crystal, space group, method, remark, formation energy from the elements [eV/atom]
CdPb₃TeSe₃, Cm, GGA-PBEsol, doubtful, -0.43